DFT results

(001)-oriented monoclinic CoRh surface (P2/m), thickness t = 18.9 Å; r²SCAN (remark: doubtful); work function Φ: 4.98 eV